Simulation summary

SrFe2(P2O7)2 (space group P-1)
functional: r²SCAN+U
mean Bader basin volume V$_{Bader}$ of Sr: 18.2 Å^3
mean Bader basin volume V$_{Bader}$ of Fe: 7.4 Å^3
mean Bader basin volume V$_{Bader}$ of P: 2.8 Å^3
mean Bader basin volume V$_{Bader}$ of O: 15.3 Å^3

PbNb(PO$_{4}$)$_{2}$ (space group C2/m)
functional: DFT (r2SCAN)
mean Bader basin volume V$_{Bader}$ of Pb: 22.2 Å^3
mean Bader basin volume V$_{Bader}$ of Nb: 10.5 Å^3
mean Bader basin volume V$_{Bader}$ of P: 2.8 Å^3
mean Bader basin volume V$_{Bader}$ of O: 15.7 Å^3

Mg$_{8}$RhGe$_{2}$ (space group C2/m)
functional: DFT (r2SCAN)
mean Bader basin volume V$_{Bader}$ of Mg: 7.7 Å^3
mean Bader basin volume V$_{Bader}$ of Rh: 59.3 Å^3
mean Bader basin volume V$_{Bader}$ of Ge: 46.2 Å^3

Sr5Ga2Sn5 (space group C2/m)
functional: DFT (r2SCAN)
mean Bader basin volume V$_{Bader}$ of Sr: 22.0 Å^3
mean Bader basin volume V$_{Bader}$ of Ga: 26.7 Å^3
mean Bader basin volume V$_{Bader}$ of Sn: 44.8 Å^3

NaYAs$_{2}$O$_{7}$ (space group C2)
functional: DFT (r2SCAN)
mean Bader basin volume V$_{Bader}$ of Na: 9.1 Å^3
mean Bader basin volume V$_{Bader}$ of Y: 12.7 Å^3
mean Bader basin volume V$_{Bader}$ of As: 7.7 Å^3
mean Bader basin volume V$_{Bader}$ of O: 17.3 Å^3

Ba$_{3}$VO$_{6}$ (space group Cmc2$_{1}$)
functional: DFT (r2SCAN)
mean Bader basin volume V$_{Bader}$ of Ba: 26.0 Å^3
mean Bader basin volume V$_{Bader}$ of V: 7.8 Å^3
mean Bader basin volume V$_{Bader}$ of O: 18.7 Å^3

La2Cu2Au (space group C2/m)
functional: DFT (r2SCAN)
mean Bader basin volume V$_{Bader}$ of La: 24.5 Å^3
mean Bader basin volume V$_{Bader}$ of Cu: 21.5 Å^3
mean Bader basin volume V$_{Bader}$ of Au: 27.1 Å^3

CuAg$_{3}$ (space group C2/m)
functional: DFT (r2SCAN)
mean Bader basin volume V$_{Bader}$ of Cu: 12.5 Å^3
mean Bader basin volume V$_{Bader}$ of Ag: 17.0 Å^3

HfZrC (space group C2/m)
functional: DFT (r2SCAN)
mean Bader basin volume V$_{Bader}$ of Hf: 18.8 Å^3
mean Bader basin volume V$_{Bader}$ of Zr: 16.8 Å^3
mean Bader basin volume V$_{Bader}$ of C: 14.8 Å^3

K$_{2}$AuVSe$_{4}$ (space group Fddd)
functional: r²SCAN+rVV10
mean Bader basin volume V$_{Bader}$ of K: 21.6 Å^3
mean Bader basin volume V$_{Bader}$ of Au: 26.0 Å^3
mean Bader basin volume V$_{Bader}$ of V: 10.5 Å^3
mean Bader basin volume V$_{Bader}$ of Se: 35.4 Å^3

BaCu$_{2}$Al$_{5}$ (space group Immm)
functional: DFT (r2SCAN)
mean Bader basin volume V$_{Bader}$ of Ba: 25.2 Å^3
mean Bader basin volume V$_{Bader}$ of Cu: 26.5 Å^3
mean Bader basin volume V$_{Bader}$ of Al: 14.3 Å^3

ScHf$_{5}$Ru$_{4}$ (space group P4/mmm)
functional: DFT (r2SCAN)
mean Bader basin volume V$_{Bader}$ of Sc: 14.2 Å^3
mean Bader basin volume V$_{Bader}$ of Hf: 16.2 Å^3
mean Bader basin volume V$_{Bader}$ of Ru: 21.5 Å^3

Pd$_{8}$CuGa$_{2}$ (space group Immm)
functional: DFT (r2SCAN)
mean Bader basin volume V$_{Bader}$ of Pd: 16.1 Å^3
mean Bader basin volume V$_{Bader}$ of Cu: 11.4 Å^3
mean Bader basin volume V$_{Bader}$ of Ga: 11.1 Å^3

KLaMnWO$_{6}$ (space group P2$_{1}$)
functional: r²SCAN+U
mean Bader basin volume V$_{Bader}$ of K: 16.7 Å^3
mean Bader basin volume V$_{Bader}$ of La: 17.6 Å^3
mean Bader basin volume V$_{Bader}$ of Mn: 9.7 Å^3
mean Bader basin volume V$_{Bader}$ of W: 8.5 Å^3
mean Bader basin volume V$_{Bader}$ of O: 13.0 Å^3

ZrNb$_{2}$Pd$_{9}$ (space group I4/mmm)
functional: DFT (r2SCAN)
mean Bader basin volume V$_{Bader}$ of Zr: 12.6 Å^3
mean Bader basin volume V$_{Bader}$ of Nb: 12.9 Å^3
mean Bader basin volume V$_{Bader}$ of Pd: 16.5 Å^3

MgRuP (space group P4/nmm)
functional: DFT (r2SCAN)
mean Bader basin volume V$_{Bader}$ of Mg: 6.2 Å^3
mean Bader basin volume V$_{Bader}$ of Ru: 17.7 Å^3
mean Bader basin volume V$_{Bader}$ of P: 23.0 Å^3

ZnMnHfS$_{4}$ (space group Imma)
functional: DFT (r2SCAN)
mean Bader basin volume V$_{Bader}$ of Zn: 13.7 Å^3
mean Bader basin volume V$_{Bader}$ of Mn: 11.2 Å^3
mean Bader basin volume V$_{Bader}$ of Hf: 12.2 Å^3
mean Bader basin volume V$_{Bader}$ of S: 26.2 Å^3

KCm$_{2}$NbO$_{6}$ (space group C2/m)
functional: DFT (r2SCAN)
mean Bader basin volume V$_{Bader}$ of K: 17.5 Å^3
mean Bader volume per curium atom: 17.3 Å^3
mean Bader basin volume V$_{Bader}$ of Nb: 10.4 Å^3
mean Bader basin volume V$_{Bader}$ of O: 14.5 Å^3

YGa$_{3}$Br$_{6}$ (space group P2$_{1}$/c)
functional: r²SCAN+rVV10
mean Bader basin volume V$_{Bader}$ of Y: 14.8 Å^3
mean Bader basin volume V$_{Bader}$ of Ga: 24.0 Å^3
mean Bader basin volume V$_{Bader}$ of Br: 36.9 Å^3

Na$_{2}$Pa$_{2}$ZrSe$_{6}$ (space group C2/m)
functional: r²SCAN+rVV10
mean Bader basin volume V$_{Bader}$ of Na: 9.4 Å^3
mean Bader basin volume V$_{Bader}$ of Pa: 21.4 Å^3
mean Bader basin volume V$_{Bader}$ of Zr: 15.4 Å^3
mean Bader basin volume V$_{Bader}$ of Se: 35.5 Å^3

Na$_{2}$TeO$_{3}$ (space group P2$_{1}$/c)
functional: DFT (r2SCAN)
mean Bader basin volume V$_{Bader}$ of Na: 8.4 Å^3
mean Bader basin volume V$_{Bader}$ of Te: 18.1 Å^3
mean Bader basin volume V$_{Bader}$ of O: 17.1 Å^3

Ca2Au5Ga4 (space group Fmmm)
functional: DFT (r2SCAN)
mean Bader basin volume V$_{Bader}$ of Ca: 15.3 Å^3
mean Bader basin volume V$_{Bader}$ of Au: 25.9 Å^3
mean Bader basin volume V$_{Bader}$ of Ga: 16.9 Å^3

BaCuInP$_{2}$ (space group C2/m)
functional: DFT (r2SCAN)
mean Bader basin volume V$_{Bader}$ of Ba: 29.1 Å^3
mean Bader basin volume V$_{Bader}$ of Cu: 14.2 Å^3
mean Bader basin volume V$_{Bader}$ of In: 20.6 Å^3
mean Bader basin volume V$_{Bader}$ of P: 29.1 Å^3

SnF$_{3}$ (space group Fm$\bar{3}$m)
functional: DFT (r2SCAN)
mean Bader basin volume V$_{Bader}$ of Sn: 14.8 Å^3
mean Bader basin volume V$_{Bader}$ of F: 17.4 Å^3